With r2SCAN, we obtain for La3SbBiAs in C2/c, no. 15 (at 0.5 GPa) a unit cell dimension a of 7.933 Å, a unit-cell parameter b of 13.70 Å, a c of 7.882 Å, a mass density of 6.758 g/cm^3, a mean NN distance of 3.170 Å and a shortest Bi nearest-neighbour distance of 3.243 Å.
Calculations on ScVO4 in P2/c (-0.8% uniaxial strain along [010]) with PBEsol yield an E(ε) − E(0) of 0.269 meV atom⁻¹ and a uniaxial stress (+ tensile, − compressive) of -1.064 GPa.
With optB86b-vdW, we obtain for Sr2CaMoO6 in C2/m, no. 12 a directional harmonic mean hole mass ⟨1/mh*⟩⁻¹ of 3.173 m_e.
With PBEsol, we obtain for Ca2SeTe in P-6m2 (remark: without LO-TO splitting) a maximum zone-center phonon frequency (no LO-TO splitting) of 223 cm-1.
With HSE06, we obtain for VSi2 in Fddd, no. 70 (in the TiSi2 lattice) a computed bandgap of 0.00 eV. As measured, unstrained VSi2 (P6222) has a band gap of 0 eV (a metal, no gap).
With PBEsol, we obtain for Co2HfSi2 in I4/mmm, no. 139 (sheared by +1.2% between the [100] and [001] axes) a near-Fermi-level density of states (DOS, window half-width ≈ 0.2 eV) of 0.506 states/eV per atom, an E(ε) − E(0) of 0.705 meV atom⁻¹ and a stress in shear of 1.452 GPa.
With r2SCAN, we obtain for LaCuAl3 in I4mm, no. 107 an average volume per atom of 19.6 Å³ per atom.
Calculations on Si3Ge2Sn in I-4m2, no. 119 (+2.4% uniaxial deformation along [001]) with LDA yield an average volume per atom of 22.7 Å³ per atom.
Calculations on ordered In2S0.5Se0.5 in C2/m, no. 12 with r²SCAN-L yield a near-Fermi-level density of states (DOS, window half-width ≈ 0.2 eV) of 0.249 states/eV per atom.
With r²SCAN+D3(BJ)-ATM, we obtain for LaAsO4 in I41/a (at 1.5 GPa) (remark: without LO-TO splitting) a maximum zone-center phonon frequency (no LO-TO splitting) of 841 cm-1.
With r2SCAN, we obtain for ordered Zn0.5Cd0.5At2 in I-4, no. 82 (m/n superlattice, m = 1, n = 1) a computed bandgap of 2.15 eV.
With CHGNet 0.3.0 (machine-learned potential), we obtain for V2Ni2PtPd in Pmm2 (-1.5% biaxial strain in the (100) plane) an E(ε) − E(0) of 3.483 meV atom⁻¹ and a mean biaxial stress (tension positive) of -2.696 GPa.
Calculations on hexagonal BaBr2 (+1.5% uniaxial deformation along [1-100]) with r2SCAN yield a frequency of the lowest Γ-point optical mode (negative values denote imaginary frequencies) of 37.80 cm-1, a mean electronic dielectric constant ε∞ of 3.445 and a direction-averaged n(0) of 1.856. In the lab, unstrained BaBr2 (Pnma) shows a refractive index of 1.75 (single value).
With PBEsol, we obtain for RhAu in I41/amd, no. 141 a magnetization M of 0.42 μB/atom.
With r²SCAN+SOC, we obtain for ZnInGaSnN4 in Pm, no. 6 an average volume per atom of 13.5 Å³ per atom.
Calculations on ordered CaZn0.5Cd1.5GaAl in C2, no. 5 with PBEsol yield a ΔHf of -0.28 eV per atom.